According to r2SCAN, Ca₃Ga₃Si₂SbO₁₄ [P321, trigonal] (under biaxial strain of +3% in the (0001) plane, other dimensions fixed) has an E_strain of 14.85 meV/atom and a direction-averaged in-plane stress σip (positive for tension) of 6.498 GPa.

According to PBEsol, A15 V₃Ni (uniaxial strain ε = -3% along [111]) has a calculated electronic band gap of 0.00 eV. In the lab, unstrained V3Ni (A15, Pm-3n) shows a band gap of 0 eV (a metal, no gap).